DFT results

According to PET-OMAD-S+D3(BJ) (machine-learned potential), HgZn4SeTe4 in R3m (remark: without LO-TO splitting) has a highest phonon wavenumber at q = 0 (without LO–TO splitting) of 227 1/cm. At the DFT-PBEsol level, tin carbide (SnC) in Imm2 (cell parameters taken from GeC) (remark: without LO-TO splitting) shows a highest phonon wavenumber at q = 0 (without LO–TO splitting) of 1402 1/cm.